DFT results

vdW-DF3-opt2 predicts that Sn2Te3 (space group R-3m) has a density ρ of 6.55 g/cc, an E_hull (compound itself excluded from the hull) of 33 meV atom⁻¹ and a total DOS at the Fermi energy of 0.50 per eV per atom.
HSE gives orthoferrite YFeO3 a HSE06 mean altermagnetic band splitting of 0.017 eV.
r²SCAN gives cubic Ba3Ta4O12 (space group Im-3m) a mean atomic volume of 14 Å3/atom.
r²SCAN gives orthorhombic PaMnSi (space group Pnma) a K_0 of 102 GPa.
r²SCAN gives orthorhombic ZrCrSi (space group Pnma) a magnetization M of 0.0 Bohr magnetons per atom.
r²SCAN predicts that Ag3Cl2F (space group I4/mmm) has an enthalpy of formation of -0.8 eV atom⁻¹.
diffusion Monte Carlo on cohesion (with LDA's fixed nodes) predicts that orthorhombic SrAsF5 (space group Pbcm) has a DMC cohesive energy of 4.35 eV atom⁻¹.
r2SCAN+U gives monoclinic Fe5Cr(PO4)6 (space group C2/m) a largest local moment of 3.99 μ_B, a saturation magnetic polarisation J_s of 0.06 T and a lowest energy among non-FM spin configurations, referenced to FM of -18 meV per magnetic atom.
r²SCAN predicts that the (101) surface plane of orthorhombic Ag3PS4 (space group Pmn21) has a surface energy γ of 0.3 J/m^2.
r2SCAN+rVV10 predicts that SrIBr2 (space group C2/m) has an enthalpy of formation of -1.7 eV atom⁻¹.
r²SCAN predicts that orthorhombic Nb2V2CoNi (space group Amm2) has a K_0 of 196 GPa.
r²SCAN predicts that rhombohedral Co2Sn3S3 (space group R-3) has an enthalpy of formation of -0.4 eV atom⁻¹.
r2SCAN+rVV10 predicts that tetragonal Cd4TeSeS2 (space group I-42m) has a magnetization M of 0.0 Bohr magnetons per atom.
r2SCANh gives orthorhombic YMoO3 (space group Pnma) a mean atomic volume of 12 Å3/atom.
diffusion Monte Carlo on cohesion (with LDA's fixed nodes, against r2SCAN+rVV10) predicts that B1 SrTe has a diffusion Monte Carlo correction to the cohesive energy of -0.16 eV atom⁻¹.
diffusion Monte Carlo on cohesion (with LDA's fixed nodes, against r2SCAN+rVV10) predicts that tetragonal PH4Br (space group P4/nmm) has a diffusion Monte Carlo correction to the cohesive energy of -0.02 eV atom⁻¹.